Formula	Case	Theory	Hf-N distance (breaking bond) [Å]	Hf-N Mayer bond order (breaking bond)	H-N distance (breaking bond) [Å]	H-N Mayer bond order (breaking bond)	Hf-N distance (forming bond) [Å]	Hf-N Mayer bond order (forming bond)
the transition state of the gas-phase protolysis Hf(N(CH3)2)4 + (CH3)2NNH2 → Hf(CH3N(CH3)NH)(N(CH3)2)3 + HN(CH3)2	singlet path	ωB97X-D3(BJ)	2.28	0.55	1.24	0.52	2.34	0.66